orthorhombic Ag3Cu3Sn2 (Pmm2, No. 25), gold replacing silver (Au(Ag)) (site 1 of 2), with 8.33% gold | DFT-PBE | a-axis lattice constant 4.555 Å | b-axis length 5.898 Å | cell length c 5.117 Å | doped-site bond distance d_avg, averaged over the 12 nearest neighbours 2.920 Å | change in cell volume per atom 0.135 %
SnGe2O6 (C2), neutral O vacancy (site 3 of 3), 36-atom cell, from the pure elements | r²SCAN+rVV10 | formation enthalpy 3.43 eV
B2 TiRu (110) surface, film thickness 6.5 Å | DFT-PBEsol | workfunction 4.66 eV
Ni3In2S2 shandite, cadmium replacing indium (Cd(In)) (6-fold site), 1-in-8 replacement | DFT-PBE | substitution energy 0.12 eV